{"compound": "MoOCl⁻ + NH2 channel of dissociative attachment to MoOCl(NH2) in the gas phase", "method": "r²SCAN-D4//ωB97X-D3(BJ)", "remark": "not checked against measurements; a ground state's spin is unsure", "Eth (thermochemical, 0 K) [eV]": 2.36}
{"compound": "AlOF (amorphous)", "system": "top Al atom (originally bonded to 4 F and 2 O) carrying 2 CH3 (the surface has 2 F fewer), 1.39 nm² cell of a rebuilt version of the surface", "method": "r²SCAN+rVV10", "remark": "a state may be metastable; one site of one small amorphous model", "Al Bader charge [e]": 2.51, "net Bader charge of all ligands [e]": -1.53, "outward shift of the Al atom [Å]": 0.09, "minimum Al-surface bond length [Å]": 1.82, "Nb(Al–surface), remaining": 3}
{"compound": "0.25 ML O(hcp)/Ru(0001)-(2×2)", "system": "As atom (bonded to 3 H, and to Ru of the surface) of intact adsorbed AsH3, surface coverage 0.99 nm⁻²", "method": "r²SCAN+rVV10", "remark": "at best metastable, as a reacted form is lower", "As–H bond length [Å]": 1.51, "As–Ru bond length to the surface [Å]": 2.44, "height above the topmost non-hydrogen atom of the adsorbate-free surface [Å]": 1.3}
{"compound": "clean Pt(111) compared with amorphous SiO2 with an OH density of 4.1 nm⁻²", "system": "initial uptake of HfCl4 after the inhibitor (dimethylamino)trimethylsilane (100 Pa; a layer with a one-molecule gap in each cell wherever it stays), precursor pressure at the surface 10 Pa", "method": "transition-state theory on rev-vdW-DF2//r²SCAN+rVV10 (no better than guessing on published processes)", "remark": "this method missed its lab check on sticking probabilities; first steps on ideal surfaces, not a film's selectivity; one patch of a glass that a learned potential made; the slab has a lower form; this approach missed its lab check on selectivity; uptake on Pt(111) may be too high; uptake on SiO2 may be too high", "decadic logarithm of the uptake rate ratio r(Pt(111))/r(SiO2) at 150 °C": 3.1, "decadic logarithm of the uptake rate ratio r(Pt(111))/r(SiO2) at 250 °C": 3.4}
{"compound": "Al(C2H5)3_ad → Al(C2H5)2_ad + C2H5_ad step on the RhAl(110) slab", "method": "non-spin-polarized r²SCAN+rVV10//rev-vdW-DF2", "remark": "the same calculation in rev-vdW-DF2 missed its lab check; these minima needn't be the lowest", "intrinsic forward barrier from the minimum immediately before the transition state [eV]": 0.091, "reverse activation barrier from the local minimum immediately after the transition state [eV]": 0.129}
{"compound": "silicon segregated at the Mo(110)∥N-terminated wz-AlN(000-1) coincidence interface", "system": "preferred site, area per solute 0.84 nm², surface cell ratio 6:5, relative rotation 19.5°, residual AlN strain 1.4% / -0.6%", "method": "DFT-r2SCAN", "remark": "an idealized interface, with no sites tried inside the AlN", "minimum Si-Mo distance from the solute [Å]": 2.46, "minimum Si-N distance from the solute [Å]": 2.91, "minimum Si-Al distance from the solute [Å]": 2.94, "q_Bader of the Si solute [e]": -0.44, "silicon solute atomic volume from Voronoi analysis [Å³]": 14.7}
{"compound": "gas-phase dissociative ionization e⁻ + HfH(NMe2) → Hf(NMe2) + H⁺ + 2 e⁻", "method": "ωB97M-V//ωB97X-D3(BJ)", "remark": "not checked against measurements; the spin-orbit correction may lower a closed shell slightly too much", "Eth (thermochemical, 0 K) [eV]": 16.35}
{"compound": "V_O with H and F added, near the amorphous HfO2/amorphous In2O3 interface", "system": "0.6 Å from interface 1 on the amorphous In2O3 side", "method": "TASK", "remark": "one site in one model; one charge is only metastable; the glass itself may hold the carrier; its depth differs with its charge; the same calculation in HSE06 missed its lab check", "trap energy ET − EV for the +2/0 transition, with respect to the a-In2O3 valence band [eV]": 2.22}
{"compound": "a Si dangling bond (backed by two Si and one O) near the interface of HfSiO4 on Si(001)", "system": "0.6 Å into the Si from interface 2, the lower (001) face of Si against HfSiO4, total charge +1, reaction: Si-H + H in a bond of the channel → bare Si + H2", "method": "r²SCAN + harmonic transition-state theory", "remark": "one path at one site in one model; only H's modes are counted; no tunnelling; the same calculation in HSE06 missed its lab check", "H/D KIE for the forward step at 125 °C": 3.3, "H/D KIE for the forward step at 400 °C": 2.1, "reverse H/D kinetic isotope effect at 125 °C": 4.5, "reverse H/D kinetic isotope effect at 400 °C": 2.9}
{"compound": "wz-AlN:Mg,Si with 8.33% Mg and 8.33% Si as percentages of all cation sites", "system": "(0001) film, εxx = εyy = -3%, single SQS cell (Al40Mg4Si4N48)", "method": "DFT-r2SCAN", "remark": "not checked against measurements", "piezoelectrically stiffened longitudinal sound velocity along the c axis [km s⁻¹]": 11.62}
{"compound": "Si(100) (2×1) reconstructed surface with every dimer atom capped by one H", "system": "reaction Si-H* + MoOF4 → Si-F* + MoHOF3, 1.18 nm² supercell", "method": "rev-vdW-DF2//r²SCAN+rVV10", "remark": "r2SCAN+rVV10 missed its lab check on barriers", "TS energy relative to separated reactants [eV]": 0.41}
{"compound": "NiSi (MnP prototype), (111) twin boundary, N interstitial", "system": "one segregated atom for every 1.14 nm² of boundary", "method": "RPBE", "remark": "not checked against measurements", "ΔE_seg for the preferred segregation site, vs an interstitial site in bulk NiSi (<0 = bound) [eV]": -0.95}
{"compound": "sinoite (Si2N2O)", "system": "Sn_i, minimum-energy geometry along the jump path", "method": "DFT-HSE06", "remark": "not checked against measurements", "defect relaxation volume for q = 0 [Å³]": 13.6}
{"compound": "clean (111) surface of copper", "system": "reaction SiMe2(C2H4CF3)(NMe2) → SiMe2(C2H4CF3)* + NMe2* (SiMe2(C2H4CF3)(NMe2) = (dimethylamino)dimethyl(3,3,3-trifluoropropyl)silane), 0.88 nm² supercell", "method": "rev-vdW-DF2//r²SCAN+rVV10", "remark": "not checked against measurements", "energy change of reaction from isolated reactants to adsorbed products [eV]": -0.14}
{"compound": "a-InGaZnO4 cooled at a rate of 270 × 10¹² K/s", "system": "In atom (neighbours O at 2.07, 2.09, 2.15, 2.26 and 2.27 Å; nearest metal Zn at 3.09 Å; 5.61 Å from the defect) at an O vacancy (charge +1; the missing O was bonded to 2 In and 1 Ga; nearest metals In at 2.0 Å, In at 2.1 Å, Ga at 2.3 Å, Ga at 3.5 Å and In at 3.8 Å)", "method": "LAK on r²SCAN geometries", "remark": "a learned potential made the glass; this form is never the stable one in HSE06", "site-projected s spin magnetisation (PAW sphere) [electrons]": 0.002, "spin-up minus spin-down p occupancy of the atom's PAW sphere [electrons]": 0.001, "nd↑ − nd↓ in the atom's PAW sphere [electrons]": 0.001}
{"compound": "hydroxylated α-quartz SiO2(0001) with 9.7 geminal silanols per nm²", "system": "etch step (*O)2SiF(OH) + HCl(g) → (*O)SiClF(OH) + *OH (HCl breaking the Si-O back bond), 1.44 nm² surface cell", "method": "r²SCAN+rVV10", "d(Si–Cl) of the new bond in the product [Å]": 2.03, "d(O–H) of the new bond in the product [Å]": 0.96}
{"compound": "the gas-phase reaction SeEt2 → SeHEt + C2H4", "method": "ωB97M-V//PBE0-D3(BJ)", "remark": "not checked against measurements", "enthalpy of reaction at 298 K [kJ/mol]": 93.4, "reaction free energy at 298 K and 1 bar [kJ/mol]": 44, "reaction free energy at 500 K and 1 bar [kJ/mol]": 9, "reaction free energy at 700 K and 1 bar [kJ/mol]": -25}
{"compound": "Os", "space_group": "P63/mmc", "method": "LAK", "remark": "not checked against measurements", "ρ₀λ product along a (constant mean free path approximation) [×10⁻¹⁶ Ω m²]": 6.82, "(ρ₀λ)_c, constant mean free path [×10⁻¹⁶ Ω m²]": 4.40, "direction-averaged ρ₀λ product (constant mean free path approximation) [×10⁻¹⁶ Ω m²]": 5.76}
{"compound": "zinc-blende AlP", "space_group": "F-43m", "system": "Cl on P's site, charge +2, no free-carrier scattering, 1e20 defects/cm³", "method": "r²SCAN + T-matrix and Boltzmann transport", "remark": "this method missed its lab check on dopants that give free carriers; the defect's scattering is probably a little low", "average inverse relaxation time for phonon-defect scattering at 1 THz (force-constant change ΔK only) [ns⁻¹]": 0.43, "average inverse relaxation time for phonon-defect scattering at 1.5 THz (force-constant change ΔK only) [ns⁻¹]": 3.1, "average inverse relaxation time for phonon-defect scattering at 2 THz (force-constant change ΔK only) [ns⁻¹]": 22, "average inverse relaxation time for phonon-defect scattering at 3 THz (force-constant change ΔK only) [ns⁻¹]": 76, "average inverse relaxation time for phonon-defect scattering at 4 THz (force-constant change ΔK only) [ns⁻¹]": 27, "average inverse relaxation time for phonon-defect scattering at 6 THz (force-constant change ΔK only) [ns⁻¹]": 41}
{"compound": "Si32P4O74 supercell representing PSG with Si/P = 8", "system": "reaction P=O + H2O → P(OH)-OH of one molecule with one P=O bond, one typical site, bond length 1.45 Å, first shell of attacked P: O at 1.45, 1.57, 1.57, 1.58 Å, first shell of double-bonded O: 1 P", "method": "r²SCAN+rVV10", "remark": "this method missed its lab check on reaction energies; the glass is a bond-switching model", "overall reaction energy from the free gas molecule and guest-free glass to the product (negative if downhill) [eV]": 0.35}
{"compound": "gas-phase dissociative ionization e⁻ + CH2=NH → H2CN⁺ (rearranged) + H + 2 e⁻", "system": "parent molecule: methanimine", "method": "CCSD(T)//ωB97X-D3(BJ)", "Eth (thermochemical, 0 K) [eV]": 11.08}
{"compound": "pristine TiN (100) facet", "system": "surface Ti atom (bonded to 5 N, and to O of the adsorbate; 0.1 Å below the adsorbate-free surface's top heavy atom) beside intact adsorbed H2O, surface coverage 0.86 nm⁻²", "method": "PBEsol ΔSCF on r²SCAN+rVV10 geometries", "remark": "its lab check passed, but had no case like this; its calibration, in a metal, may not carry over", "titanium 2p3/2 electron binding energy below the Fermi level after calibration against a single experimental peak [eV]": 454.87}
{"compound": "orthorhombic hafnium silicide HfSi", "space_group": "Pnma", "system": "Si excess of 0.2 at.%", "method": "RPBE + transition-state theory with r²SCAN vibrations", "remark": "the same calculation in r2SCAN missed its lab check on diffusion in compounds; a lower path may exist", "Arrhenius activation energy of the a-axis mass-transport diffusion coefficient of complete formula units (not a tracer coefficient) at 300 °C [eV]": 4.12, "log10 Da of whole formula units (Da in cm²/s, net transport along a, not tracer) at 100 °C": -58.4, "log10 Da of whole formula units (Da in cm²/s, net transport along a, not tracer) at 300 °C": -39.2, "log10 Da of whole formula units (Da in cm²/s, net transport along a, not tracer) at 400 °C": -33.8}
{"compound": "pristine NiAl (110) facet", "system": "surface Ni atom (bonded to 6 Al and 4 Ni, and to Cl of the adsorbate; 0.2 Å below the adsorbate-free surface's top heavy atom; one of 2 alike) beside reacted SiCl4 (split into Cl3Si (on Al and Ni) and Cl (on Al and Ni)), surface coverage 1.08 nm⁻²", "method": "r²SCAN+rVV10", "remark": "other products may be lower", "smallest bonded Ni–Al distance [Å]": 2.38, "length of the longest nickel–aluminum bond [Å]": 2.60, "smallest bond length d(Ni–Ni) [Å]": 2.78, "largest bond length d(Ni–Ni) [Å]": 2.87, "nickel–chlorine bond distance to the adsorbate [Å]": 2.51}
{"compound": "the reaction Mo(EtCp)* → Mo(cyclo[C(CHCH3)CHCHCHCH])* + H* on Mo(110)", "method": "r²SCAN+rVV10//rev-vdW-DF2", "remark": "the same calculation in rev-vdW-DF2 missed its lab check", "activation energy (Ea) relative to the adsorbed reactant state [eV]": 0.28}
{"compound": "Si3N4 in the amorphous state", "system": "reaction Si-N + NH3 → Si-NH2 + H-N of one molecule with one Si-N bond, avg. over 3 typical bond sites", "method": "PBE0-D3(BJ) on r²SCAN+rVV10 geometries", "remark": "barely checked against measurements; a learned potential made the glass; probably about 0.2 eV too low, to judge by coupled cluster on molecules; many such bonds gave no path; at some sites the attacked bond doesn't fully break; at some sites a higher saddle may lie on the way", "transition state energy ETS (referenced to the free gas and pristine glass) [eV]": 2.40}
{"compound": "gas-phase oxidative addition Ru(C2H5)Cp(CO) + H2O → RuH(C2H5)Cp(OH)(CO)", "method": "transition-state theory with Eckart tunneling on ωB97M-V//ωB97X-D3(BJ)", "remark": "this method missed its lab check on rates; may be far slower at low pressure", "decadic logarithm of the fraction of reactive collisions in the infinite-pressure limit at 100 °C": -19.3, "decadic logarithm of the fraction of reactive collisions in the infinite-pressure limit at 200 °C": -16.2, "decadic logarithm of the fraction of reactive collisions in the infinite-pressure limit at 300 °C": -14.1, "decadic logarithm of the fraction of reactive collisions in the infinite-pressure limit at 400 °C": -12.6}
{"compound": "the reaction NH2* + O* → NH* + OH* on Si-terminated C54-TiSi2(111)", "method": "rev-vdW-DF2", "remark": "this method missed its lab check; the surface itself rearranges", "reaction barrier referenced to the separately adsorbed reactants [eV]": 0.86}
{"compound": "reaction Ni(EtCp)2* + H* → Ni(EtCp)* + EtCpH* on Ni-terminated δ-Ni2Si(100) (axes b < a < c)", "system": "EtCpH: 1-ethylcyclopentadiene", "method": "harmonic transition-state theory on rev-vdW-DF2", "remark": "this method missed its lab check on barriers; the path may rise further; only an estimate, as no saddle converged", "base-10 logarithm of the per-site forward rate constant in s⁻¹ at 200 °C and unit coverages": 3.0, "base-10 logarithm of the per-site forward rate constant in s⁻¹ at 300 °C and unit coverages": 4.7, "base-10 logarithm of the per-site forward rate constant in s⁻¹ at 400 °C and unit coverages": 5.9, "base-10 logarithm of the per-site reverse rate constant in s⁻¹ at 300 °C and unit coverages": -17.8}
{"compound": "gaseous SiCl(NH2)3", "system": "name: triaminochlorosilane", "method": "ωB97X-D3(BJ)", "Si Hirshfeld charge [e]": 0.44, "Cl Hirshfeld charge [e]": -0.17, "Hirshfeld partial charge of each amido group [e]": -0.08}
{"compound": "AlCl3 on Al-terminated RuAl(100)", "method": "detailed balance with unit sticking on optB88-vdW//rev-vdW-DF2", "remark": "the same calculation in rev-vdW-DF2 missed its lab check on binding energies", "base-10 logarithm of the desorption rate constant in s⁻¹ at 200 °C": -9.6, "base-10 logarithm of the desorption rate constant in s⁻¹ at 300 °C": -5.0, "base-10 logarithm of the desorption rate constant in s⁻¹ at 400 °C": -1.8}
{"compound": "tetragonal perovskite BaTiO3", "system": "Ge_Ba", "method": "DD-RSH-CAM", "remark": "the perfect host is probably unstable at 0 K", "nearest-neighbor Ge-O distance (charge state +2) [Å]": 1.78, "magnitude of the Ge displacement from its lattice site for defect charge +2 [Å]": 1.41, "nearest-neighbor Ge-O distance (charge state +1) [Å]": 1.90, "magnitude of the Ge displacement from its lattice site for defect charge +1 [Å]": 1.12, "nearest-neighbor Ge-O distance (charge state 0) [Å]": 1.93, "magnitude of the Ge displacement from its lattice site for defect charge 0 [Å]": 0.83}